DFT results

Sc2PdGe (space group P2_1/m, #11) was studied in r²SCAN, where its average volume per atom equals 19.1 Å^3/atom.
Ba4AgF10 (space group R-3m, #166) was studied in r²SCAN, where its magnetic moment equals 0.07 Bohr magnetons per atom.